Computed values

| compound | symmetry | system | lab value | theory | remark | electron affinity [eV] |
|---|---|---|---|---|---|---|
| SnPt2S6 | P-31m | sheet, 2 layers | - | HSE06@PBE | - | 4.38 |
| (11-20) alpha-LiAlO2 surface | #166 | 12.7-Å-thick slab | - | PBE | - | 2.27 |
| C | #166 | sheet, 5-layer slab | C (graphene, P6/mmm): electron affinity 4.6 eV (monolayer) | rev-vdW-DF2 | - | 4.46 |
| (11-20) Pb4SnTe5 surface | #166 | 9.1-Å-thick slab | - | HSE06 | - | 3.71 |
| Sb4Se3Te3 | C2/m | (010) surface, 8.3 Å film | - | PBEsol+D3 | - | 3.85 |
| delafossite AgInO2 | R-3m | (11-20) surface, 6.6 Å film | - | HSEsol | - | 4.19 |
| (010) GeSi2N4 surface | #11 | 7.4-Å-thick slab | - | HSE06@PBE | - | 4.37 |
| WMoSe4 | C2/m | sheet, 2 layers | - | PBE+D3(BJ) | - | 3.85 |
| ordered W0.5Mo0.5S1.5Se0.5 | #8 | sheet, 2-layer slab | - | r²SCAN | doubtful | 3.75 |
| ordered Sn0.5Ge0.5SSe | #10 | sheet, thickness 1 layer | - | PBE+D3(BJ) | - | 5.54 |
| (100) RbCuTe surface | #129 | 4.7-Å-thick slab | - | PBEsol | - | 1.89 |
| (001) beta-Ga2O3 surface | - | 11.4-Å-thick slab | Ga2O3 (C2/m): electron affinity 4 eV (approximate) | PBE | - | 5.75 |
| (0001) phenacite-type Ge3N4 surface | - | 7.8-Å-thick slab | - | HSE06@PBE | - | 5.03 |
| fluorite CdF2 | Fm-3m | (111) surface, 12.7 Å film | CdF2 (fluorite, Fm-3m): electron affinity 4 eV (single crystal, photoemission yield) | PBE | - | 5.20 |
| (10-10) 2H-ZnS surface | - | 10.0-Å-thick slab | ZnS (phase not stated): electron affinity 3.9 eV (300 K) | PBE | - | 3.76 |
| lautite (CuAsS) | - | (100) facet, 11.2-Å-thick slab | - | r²SCAN | - | 4.10 |
| Cu2WS4 | P-42m | sheet, 1 layer | - | HSE06 | - | 3.91 |
| (11-20) LaYO3 surface | #164 | 7.5-Å-thick slab | - | LDA | - | 1.57 |
| InGaN2 | P3m1 | (11-20) surface, 10.1 Å film | - | LDA | - | 5.02 |
| (001) alpha-cristobalite-like CO2 surface | - | 7.1-Å-thick slab | - | PBE | - | 3.71 |
| ordered Zr0.5Ti0.5O2 | - | (100) film, approximately 10 Å thick | - | PBEsol | - | 4.02 |
| AgCl | - | (001) film, approximately 11 Å thick | - | r²SCAN | - | 4.13 |
| GeCrTe3 | R-3 | sheet, 2 layers | - | r²SCAN | - | 4.56 |
| ordered InSe0.5S0.5 | #160 | sheet, 4-layer slab | - | PBE+D3 | doubtful | 5.23 |